First-principles data

tetragonal WCrMo4Ta2N4 in I4mm / SevenNet-l3i5 (machine-learned potential) (remark: doubtful: the cell and its end members may not have kept one structure) / energy of mixing ΔE_mix (reference states: TaMo2CrN2 and TaMo2WN2, both in space group P4mm): -28.92 meV atom⁻¹